crystal	symmetry	theory	heat of formation [eV per atom]
MoN4Sc4	I4/m	r2SCAN meta-GGA	-1.68
AsBF6	P-1	r2SCAN+rVV10	-2.64